First-principles data

vapor-phase ligand metathesis of WO(CH3)3F with Al(CH3)3 giving WO(CH3)4 and Al(CH3)2F
functional: PBE0-D3(BJ)//ωB97X-D3(BJ)
remark: not checked against measurements
ΔH_r(T = 298 K): 0.6 kJ mol⁻¹

wurtzite CdS, Re_Cd defect, growth conditions Δμ_Re = 0 eV and Δμ_Cd = 0 eV, measured from the elemental solids or gases
functional: r²SCAN+rVV10 with HSE06 band edges
remark: an unsure finite-size correction; not checked against measurements
E_form at the VBM (q = +4): 1.55 eV
E_form at the VBM (q = +3): 0.89 eV

(0001)-oriented wurtzite Al0.67Sc0.33N between shorted (110)-oriented tungsten electrodes, 8 cation planes thick, ordered alloy with zigzag chains of the rarer cation, bcc W strained to fit the film, abrupt single-domain model, with 2/3 N added for each outermost cation at its top interface, at the bottom electrode
functional: r²SCAN+rVV10
remark: this method missed its lab check; an electrode reconstructed; includes any change in the interface's bonding
n-type Schottky barrier for P away from the electrode relative to P toward it: -0.51 eV
effective screening length of the electrodes: -0.021 Å

zinc-blende GaAs (space group F-43m), Mg on Ga's site next to interstitial H, charge 0, Cs symmetry
functional: PBEsol at r²SCAN's lattice
remark: the cell may be too small
H–As bond length at the defect (64-site supercell, single k-point): 1.567 Å
Mg–H bond length at the defect (64-site supercell, single k-point): 1.922 Å

O vacancy in the interfacial region between an amorphous Al2O3 film and the ZnO(11-20) substrate, 2.3 Å into the ZnO from interface 1, total charge 0, reaction: the O vacancy + H2 → 2 H on its cations
functional: r2SCAN
remark: one path at one site in one model; not checked against measurements
E_IS − E(site⁰) − E(H2, gas): 1.72 eV
formation energy of the final state from the neutral site and gas-phase H2: 0.58 eV

sinoite (N2OSi2), P_Si–P_Si center, charge +1, spin 1/2, about C1 symmetry, nucleus: N with 1 P at 1.66 Å and 2 Si at 1.74 to 1.75 Å, 1.66 Å from the atom with the most spin
functional: PBEsol on HSE06 geometries
remark: this charge is never the stable one
¹⁴N isotropic hyperfine coupling constant: 30.3 MHz
nitrogen-14 anisotropic hyperfine parameter (A∥ − a)/2: 5.60 MHz
¹⁴N quadrupole coupling constant e²qQ/h: -2.59 MHz
∫(ρ↑ − ρ↓) dV over the atom's Voronoi cell: 0.112 electrons

C11b WSi2 with Mg substituted on Si sites at the (114)[1-10] symmetric tilt grain boundary, 1 solute atom per 0.82 nm²
functional: RPBE
remark: not checked against measurements
energy of the solute at its most stable segregation site minus that on a substitutional site in bulk WSi2: -0.29 eV

beta-Si3N4 (space group P63/m), Ti on Si's site next to interstitial H, net spin 1 μB at charge -2 and 0 μB at charge -3, in a metastable form at charge -2
functional: HSE06
remark: the pair isn't bound at some charges
trap level E_t − E_v (−2/−3): 5.32 eV
trap depth E_c − E_t (−2/−3): 0.44 eV